formula & symmetry & case & functional & remark & result \\
\hline
cubic Ir & Fm$\bar{3}$m, no. 225 & free-standing (110) slab, 1.09 nm thick,, 8 atomic layers, 300 K, current along [1-10] & r²SCAN & not checked against measurements; a lower magnetic state may have been missed; magnetic here, unlike the bulk, perhaps spuriously; functionals differ widely on its moments & ballistic conductance per width 21.6 G₀/nm; ballistic conductance per cross-sectional area 1.54 ×10¹⁵ S/m²; ratio to the bulk's ballistic conductance per area 0.766; ratio to the bulk's conductivity (at the same constant relaxation time) 0.570; share of the ballistic conductance in the majority spin channel 55 % \\
third intermediate in the aqueous cleavage of the Ge-O bond of Ge(OH)F2-OGe(OH)3 (a cluster model of GeO2) by HF & - & 3 further explicit waters, etchant at 1 mol/L, associative path; at this point: adduct & B3LYP-D4/C-PCM & - & Ge-O distance (bond to the leaving group) 2.012 Å \\
interstitial H near the pseudomorphic Al$_{0.25}$Ga$_{0.75}$N/GaN(0001) interface & - & 5.0 Å into the Al0.25Ga0.75N from interface 1, the Ga face, (0001), of GaN against Al0.25Ga0.75N, bonded to 1 Ga + 1 N at charge +1, bonded to 1 Al + 2 Ga at charge -1 & TASK & one site in one model; one charge is only metastable; the same calculation in HSE06 missed its lab check & transition level above valence band of GaN (+1/0) 3.37 eV \\
gaseous Nb2I10 & - & from the crystal with space group P-1, 1 formula unit per primitive cell & rev-vdW-DF2 & - & dipole moment 0.00 D; lowest harmonic wavenumber 19 cm-1; mean Nb-I bond length 2.772 Å \\
cubic Cu & Fm$\bar{3}$m, no. 225 & Hf substitutional (Hf$_{\mathrm{Cu}}$) & PBEsol on r2SCAN geometries & not checked against measurements & solution energy (against bulk Hf) 0.30 eV \\
low-density a-InGaZnO$_4$ model with ρ = 5.24 g·cm⁻³ & - & O atom (bonded to 3 In and 1 Ga; to 3 In without the defect; 3.94 Å from the defect) at interstitial H (charge -1; as a hydroxyl; nearest metals Zn at 2.5 Å, In at 2.7 Å, In at 2.9 Å, Zn at 3.0 Å and In at 3.4 Å) & r²SCAN & such values missed their lab check; a learned potential made the glass; the structure isn't a minimum in HSE06; it may ionize in a larger cell; metals trap two of the electrons, and in HSE06 such forms are almost never as stable as charge +1 & quadrupole coupling C_Q of ¹⁷O 1.93 MHz; field-gradient asymmetry η 0.63 \\
gas-phase abstraction Ru(acac)2(CO)2 + H → Ru(CH3C(O)CHC(CH2)O)(acac)(CO)2 + H2 & - & acac: acetylacetonate & PBE0-D3(BJ)//ωB97X-D3(BJ) & the same calculation in ωB97M-V missed its lab check on activation energies & activation enthalpy at 298 K (from separated reactants, doublet path) 15.4 kJ/mol \\
α-cristobalite SiO$_2$(101) with 4.9 single Si-OH groups per nm² & - & reaction O-H* + InMe3 → O-InMe2* + CH4 (first ligand exchange), 1.63 nm² cell & transition-state theory on ωB97M-V//r2SCAN+rVV10 with a CCSD(T) cluster correction & r2SCAN+rVV10 missed its lab check on barriers & log10 of the rate constant of crossing the barrier in s⁻¹ (from the adsorbed state, 300 °C) 6.2; log10 of the rate constant of crossing the barrier in s⁻¹ (from the adsorbed state, 400 °C) 7.1 \\
bare TiN(100) slab & - & reaction Ru(EtCp)(dmpd) → Ru(dmpd)* + EtCp* (Ru(EtCp)(dmpd) = (2,4-dimethylpentadienyl)(ethylcyclopentadienyl)ruthenium) at a full inhibitor layer of pyridine (bound by pyridine → C5H4N* + ½ H2; 4.5 per nm²), less one molecule per cell,, 1.78 nm² cell & rev-vdW-DF2//r2SCAN+rVV10 & not checked against measurements; from a constrained structure, not a true saddle & transition-state energy (relative to the separated reactants) 5.89 eV; shift of the transition-state energy by the inhibitor (inhibited less uninhibited surface, each at its best site) 5.27 eV \\
inward diffusion of N at the Al-terminated γ-TiAl(110) surface & - & indices of the four-atom cell, 1.5 N atoms/nm², from its most stable site up to 2.15 Å deep to that 2.15 to 4.3 Å deep & rev-vdW-DF2 & not checked against measurements; a whole plane shifted sideways, so it may depend on the slab's size & rate prefactor (300 °C) 1.1e+13 s⁻¹ \\
gaseous Ru(OMe)2⁺ & - & doublet, cation of: dimethoxoruthenium & ωB97M-V//ωB97X-D3(BJ) & a ground state's spin is unsure & electronic energy of the quartet relative to the doublet 0.22 eV \\
MgO(100), initially unterminated, after 0.7 O/nm² were exchanged for 2 Br each & - & reaction O(surface) + Br2(g) → 2 Br(surface) + 1/2 O2(g), 1.41 nm² cell & rev-vdW-DF2//r2SCAN+rVV10 & not checked against measurements & mean reaction energy (from zero up to this coverage) 0.83 eV \\
SiH3(NEt2) adsorbed on bare W(110) & - & coverage 0.88 per nm², intact & r2SCAN+rVV10 & - & net Bader charge on the adsorbate -0.66 e; work function change on adsorption -0.98 eV \\
free-standing 1T-PtSe$_2$ monolayer with an Se interstitial inside the layer & - & - & rev-vdW-DF2 & depends on the cell's size; the same atoms are lower as another defect; not checked against measurements & binding energy of the free neutral atom to the sheet (positive if bound) 0.42 eV \\
gaseous IF⁻ & - & doublet, anion of: iodine monofluoride & ωB97X-D3(BJ) & - & zero-point energy 0.018 eV; harmonic wavenumber 286 cm-1 \\
reaction Co(EtCp)* + O* → Co* + cyclo[C(CH2CH3)(O)CHCHCHCH]* on Co(0001) & - & - & harmonic transition-state theory on rev-vdW-DF2 & this method missed its lab check on barriers; a lower path, on which other bonds change too, may exist & log10 of the forward rate constant in s⁻¹ (200 °C, per site at unit coverages) -8.3; log10 of the forward rate constant in s⁻¹ (300 °C, per site at unit coverages) -4.7; log10 of the forward rate constant in s⁻¹ (400 °C, per site at unit coverages) -2.2; log10 of the backward rate constant in s⁻¹ (300 °C, per site at unit coverages) 6.8 \\
reaction Ru(CH2CHCHCH2)(PhEt)* + O* → Ru(CH2CHCHCH)(PhEt)* + OH* on Ru(10-15) & - & PhEt: ethylbenzene & optB88-vdW//rev-vdW-DF2 & the same calculation in rev-vdW-DF2 missed its lab check; a lower path, on which other bonds change too, may exist; a much lower path may exist; further bonds break past the saddle & activation barrier from the separately adsorbed reactants 2.27 eV \\
a-Si:H supercell of composition H$_{12}$Si$_{108}$ (hydrogen atomic fraction 10%) & - & one H2 molecule, at one cell's bottleneck, in a ring of 15 Si atoms, centred 1.4 Å from the nearest atom of the undisturbed glass, closest contact H to H 1.62 Å & transition-state theory on r2SCAN+rVV10 & not checked against measurements; a learned potential made the glass; for the intact gas, which may also react with the glass; uncertain by an order of magnitude or more; a real film may be far more permeable & log10 of the permeability in mol/(m s Pa) (that cell's, dilute gas, 25 °C) -28.5; log10 of the permeability in mol/(m s Pa) (that cell's, dilute gas, 200 °C) -22.6; log10 of the permeability in mol/(m s Pa) (that cell's, dilute gas, 400 °C) -19.6 \\
gaseous ZnEt2(PMe3) & - & name: diethyl(trimethylphosphine)zinc & ωB97X-D3(BJ) & - & zero-point energy 6.646 eV \\
SiC & P63mc & 4H polytype, in hydrostatic tension & r²SCAN & - & stiffness of the softest long-wavelength acoustic wave (at 12% mean linear strain) 94.3 GPa \\
amorphous Al$_2$O$_3$ with 7.2 F atoms/nm² & - & Xe atom (no bond to the surface) of reacted XeF2 (split into Xe (with no bond to the surface) and 2 × F (on Al)), coverage 0.90 per nm² & HSE06 ΔSCF on r2SCAN+rVV10 geometries & not checked against measurements; one small patch, and a learned potential made the glass; the surface is metastable, as it has a lower form; other products may be lower & core-level Xe 3d5/2 binding-energy shift (relative to Xe bonded to 2 F in gaseous XeF2) -3.96 eV \\
single gas-phase pair of neutral Al and Hf atoms & - & lowest electronic state found, the interaction energy over the bare nuclei's repulsion & scalar-relativistic r2SCAN & not checked against measurements; lacks spin-orbit coupling, which matters here & screening function (0.9 Å apart) 0.0116; screening function (1 Å apart) 0.00842; screening function (1.1 Å apart) 0.00608; screening function (1.2 Å apart) 0.00433; screening function (1.3 Å apart) 0.00307; screening function (1.4 Å apart) 0.00217 \\
β-phase Si$_3$N$_4$(0001) with surface group densities of 6.0 nm⁻² (NH$_2$) and 6.0 nm⁻² (NH) & - & reaction N-SiH2(NEt2)* + H → N-SiH2* + HNEt2 (ligand's removal by a hydrogen atom; following N-H* + SiH2(NEt2)2 → N-SiH2(NEt2)* + HNEt2; the grafted Si is bonded to one NH of the surface), 1.50 nm² cell & HSE06-D3(BJ)//r2SCAN+rVV10 with a ωB97M-V cluster correction & not checked against measurements & adsorption energy before reaction (negative if bound) 0.07 eV; reaction energy (from the separated reactants to the separated products) 0.06 eV \\
cubic NiSi$_2$ & Fm$\bar{3}$m, no. 225 & randomly located carbon interstitial defects (C_i), 2.9 per 100 lattice sites & LDA on PBEsol geometries & many defects may have changed form on relaxing & density of states at the Fermi level 0.28 states/(eV atom) \\
monoclinic HfO$_2$ & P2$_1$/c, no. 14 & Se replacing O (Se$_{\mathrm{O}}$), on the O site with 4 Hf neighbours at a mean 2.20 Å, net spin 1 μB at charge +5 and 0 μB at charge +4 & r²SCAN & it has rearranged away from the named sites; one charge is never the lowest (negative U); an unsure charge correction; one charge would lose its carrier to a band; the host also self-traps holes; such energies were too low in their lab check & vertical photoionization energy (hole release from charge +5) 0.28 eV \\
non-crystalline In-Zn oxide of metal composition In:Zn = 1:1 & - & Zn atom (bonded to 4 O at 1.99 to 2.04 Å), defect-free, quenched sample 2 & LAK on r2SCAN geometries & such values missed their lab check; a learned potential made the glass & quadrupole coupling C_Q of ⁶⁷Zn 15.8 MHz \\
bilayer of H-WSTe (Te-W-S from the bottom) on MoSe2 midway between AbA BaB and AbA CbC stacking & - & sites lettered from the bottom, anions in capitals, strained to a common lattice & optB86b-vdW & not checked against measurements; sensitive to the choice of valence shells & energy relative to AbA BaB stacking 34.08 meV per unit cell; interlayer spacing between the facing atomic planes 3.512 Å \\
the reaction AlHI2* → AlI2* + H* on Al/Co-terminated CoAl(110) & - & - & rev-vdW-DF2 & this method puts whole depositions too far uphill; an adsorbate has partly split; a bond is so stretched that an adsorbate may be little more than its pieces & reaction energy (each species adsorbed separately) -0.43 eV \\
180°-twisted (antiparallel) SnSe$_2$ bilayer whose stacking slides from AbC AcB to AbC BaC & - & under a vertical pressure of 1 GPa, sites lettered from the bottom, anions in capitals & HSE06-D3(BJ) on r2SCAN+rVV10 geometries & not checked against measurements & change in the electrostatic potential step (vacuum above minus below) -46.4 mV; switchable 2D polarization (half the magnitude of the change in the vertical dipole per area) 0.205 pC/m \\
one K atom on free-standing monolayer 1T-HfSe2 with one Se vacancy in the upper face & - & - & RPBE on r2SCAN+rVV10 geometries & the same calculation in r2SCAN+rVV10 missed its lab check; a site away from the opening is lower & binding energy (at its deepest site, against the free atom, positive if bound) 1.95 eV; energy relative to an adatom on the pristine sheet (at its deepest site) 0.24 eV \\
interstitial hydrogen in amorphous indium gallium zinc oxide (In:Ga:Zn = 2:1:3) & - & 162-atom sample no. 7, Fermi level at the conduction band minimum, against ½H2 & r²SCAN & a learned potential made the glass; not checked against measurements; includes a lasting rearrangement of the glass & formation energy at the most stable site (charge -1, as a hydroxyl beside two trapped electrons) -0.34 eV \\
reaction C6H6* → cyclo[CCHCHCHCHCH]* + H* on Si-terminated C49-TiSi2(021) (axes a < c < b) & - & - & harmonic transition-state theory on r2SCAN+rVV10//rev-vdW-DF2 & the same calculation in rev-vdW-DF2 missed its lab check on barriers & log10 of the forward rate constant in s⁻¹ (200 °C) 1.8; log10 of the forward rate constant in s⁻¹ (300 °C) 3.6; log10 of the forward rate constant in s⁻¹ (400 °C) 4.9; log10 of the backward rate constant in s⁻¹ (300 °C, per site at unit coverages) -1.0; log10 of the reaction probability per collision from the gas (300 °C) -7.5 \\